First-principles data

According to DFT-HSE06, a niobium atom occupying an aluminum lattice site (Nb(Al)) in In3AlAs4 [P-43m, no. 215] (ordered structure, atoms exchanged with the bulk elements) (remark: a hybrid suits this metal reservoir poorly; not checked against measurements) has a formation energy with Fermi level in mid gap of 1.78 eV, a most stable charge with Fermi level in mid gap of 0.00 e, a formation energy with Fermi level at valence band top (charge +2) of 1.09 eV, a formation energy with Fermi level at valence band top (charge +1) of 1.28 eV and a formation energy with Fermi level at valence band top (charge 0) of 1.78 eV.

According to rev-vdW-DF2 with HSE06 band edges, an interstitial hydrogen atom (H(i)) in rocksalt lead monoselenide [Fm-3m, no. 225] (each chemical potential set to the energy per atom of the pure element) (remark: not checked against measurements) has a formation energy with Fermi level in mid gap of 1.05 eV and a most stable charge with Fermi level in mid gap of 1 e.

At the rev-vdW-DF2 with HSE06 band edges level, an interstitial tungsten atom (W(i)) in Al2SbAs [P-4m2, no. 115] (ordered structure, atoms exchanged with the bulk elements) (remark: a lower state may be missing; not checked against measurements) shows a formation energy with Fermi level in mid gap of 3.67 eV and a most stable charge with Fermi level in mid gap of 1 e.

At the DFT-HSE06 level, a lead atom occupying a gallium lattice site (Pb(Ga)) in cubic gallium monophosphide (each chemical potential set to the energy per atom of the pure element) (remark: not checked against measurements) shows a formation energy with Fermi level in mid gap of 2.36 eV, a most stable charge with Fermi level in mid gap of 1 e, a formation energy with Fermi level at valence band top (charge +1) of 1.23 eV, a formation energy with Fermi level at valence band top (charge 0) of 2.90 eV and a formation energy with Fermi level at valence band top (charge -1) of 4.86 eV.